DFT results

[Stillinger-Weber (force field)] Zn5S3SeTe in Imm2: shear modulus (Hill average) = 31.49 GPa, Young's modulus (Hill average) = 84.53 GPa
[MACE-MPA-0 (machine-learned potential)] Pa2SO3 in Pn-3m: formation energy = -2.84 eV/atom